DFT results

Within PBEsol, monoclinic InAuAs2 (indium gold arsenide) (space group C2/m) is found to have a theoretical band gap of 0.00 eV.
Within rev-vdW-DF2, orthorhombic Sr3Pd2As3 (strontium palladium arsenide) (space group Cmcm) is found to have a theoretical band gap of 0.00 eV.
monoclinic Pt-Al compound Pt5Al (space group C2/m) was studied in HISS, where its theoretical band gap equals 0.00 eV.
Within r²SCANh, rhombohedral RbPt2Se3 (rubidium platinum selenide) (space group R-3m) is found to have a theoretical band gap of 1.78 eV.
Within HSE06, orthorhombic HfTi2SiO8 (space group Imm2) is found to have a theoretical band gap of 3.44 eV.
Au3Cu2 (space group Fmmm) was studied in rVV10, where its theoretical band gap equals 0.00 eV.
Within HSE06, IrCo2AgAl4 (space group R-3m) is found to have a theoretical band gap of 0.00 eV.
The (100) surface of TiAl6 (space group C2/m) (4.7 Å film) was studied in HSEsol, where its theoretical band gap equals 0.00 eV.
Within HSE06, Sc4RhPt2Zn (space group R-3m) is found to have a theoretical band gap of 0.00 eV.
tetragonal Ti2NiPtGe2 (titanium nickel platinum germanide) (space group P-4m2) was studied in HSE06, where its theoretical band gap equals 0.61 eV.
Ge4Sb2Te5Se (space group Pm) was studied in HSE06, where its theoretical band gap equals 0.00 eV.
Within WC, tetragonal Mg-Hf-Pd compound Mg3HfPd4 (110) (space group P4/mmm) (4.6-Å-thick slab) is found to have a theoretical band gap of 0.00 eV.
tetragonal Ba2Au5SbAs2 (space group P-4m2) was studied in HSE06, where its theoretical band gap equals 0.00 eV.
A sheet of Sn3Se4 (space group R-3m) (1 layer) was studied in rVV10, where its theoretical band gap equals 0.00 eV.
Within PBEsol, monoclinic Ta-Nb-Cr-Ni compound TaNbCr3Ni (space group P2/m) is found to have a theoretical band gap of 0.00 eV.
The (100) surface of MgAg2Cu (space group I4/mmm) (10.0 Å film) was studied in HSE03, where its theoretical band gap equals 0.00 eV.